First-principles data

transition-state theory on rev-vdW-DF2//r2SCAN+rVV10 predicts that Mo(CO)6 adsorbed on a full inhibitor layer of trichloro(propyl)silane (bound by Si(nPr)Cl3 → SiC3H7Cl2* + Cl*; 1.7 per nm²), less one molecule per cell, on bare TiN(100) (1.78 nm² cell, gas at 10 Pa) (remark: not checked against measurements; its electronic state is in doubt; with estimated vibrations) has a log10 of the equilibrium fractional coverage by the intact molecule, ignoring reactions (250 °C) of -5.0. transition-state theory on HSE06-D3(BJ)//r2SCAN+rVV10 gives HfCl4 adsorbed on a full inhibitor layer of phenol (bound by phenol + OH* → C6H5O* + H2O; 4.1 per nm²) on a-SiO2 (4.1 OH/nm²) (1.45 nm² cell, gas at 10 Pa) (remark: not checked against measurements; one patch of a glass that a learned potential made; the slab has a lower form; with estimated vibrations) a log10 of the equilibrium fractional coverage by the intact molecule, ignoring reactions (250 °C) of -6.9. transition-state theory on optB88-vdW//r2SCAN+rVV10 predicts that SiH3Cl adsorbed on a-HfO2 (6.7 OH/nm²) (1.19 nm² cell, gas at 10 Pa) (remark: not checked against measurements; one patch of a glass that a learned potential made) has a log10 of the equilibrium fractional coverage by the intact molecule, ignoring reactions (250 °C) of -8.1.